According to DFT-r2SCAN, intermetallic BaRhGa2 [Cmcm] has a shear modulus of 25.8 GPa, a modulus of elasticity of 67.8 GPa, a Poisson's coefficient ν of 0.31, a density of 6.82 g/cm³, a bulk modulus B of 57.6 GPa and an AU of 1.1.
According to DFT-r2SCAN, cadmium zinc oxide (CdZnO2) [P3m1] has a shear modulus of 25.1 GPa, a modulus of elasticity of 70.3 GPa, a Poisson's coefficient ν of 0.40, a density of 6.26 g/cm³, a bulk modulus B of 118 GPa and an AU of 0.56.
According to DFT-r2SCAN, vanadium indium carbide (V2InC) [P6_3/mmc] has a shear modulus of 113 GPa, a modulus of elasticity of 276 GPa, a Poisson's coefficient ν of 0.22, a density of 7.17 g/cm³, a bulk modulus B of 166 GPa and an AU of 0.02.
According to DFT-r2SCAN, intermetallic SrPd3Al2 [P6/mmm] has a shear modulus of 53.0 GPa, a modulus of elasticity of 137 GPa, a Poisson's coefficient ν of 0.29, a density of 6.91 g/cm³, a bulk modulus B of 107 GPa and an AU of 0.05.
According to DFT-r2SCAN, Sc3Si [Pnma] has a shear modulus of 46.1 GPa, a modulus of elasticity of 115 GPa, a Poisson's coefficient ν of 0.25, a density of 3.09 g/cm³, a bulk modulus B of 75.2 GPa and an AU of 0.25.
At the DFT-r2SCAN level, intermetallic MnIrPdAl [I-4m2] shows a shear modulus of 81.3 GPa, a modulus of elasticity of 214 GPa, a Poisson's coefficient ν of 0.32, a density of 11.2 g/cm³, a bulk modulus B of 196 GPa and an AU of 1.3.
According to DFT-r2SCAN, copper magnesium vanadium oxide (CuMg2V2O8) [P2_1/c] has a shear modulus of 61.3 GPa, a modulus of elasticity of 156 GPa, a Poisson's coefficient ν of 0.27, a density of 3.95 g/cm³, a bulk modulus B of 108 GPa and an AU of 0.25.
According to DFT-r2SCAN, intermetallic Zr2InAl [P4/mmm] has a shear modulus of 56.6 GPa, a modulus of elasticity of 144 GPa, a Poisson's coefficient ν of 0.27, a density of 6.54 g/cm³, a bulk modulus B of 104 GPa and an AU of 0.88.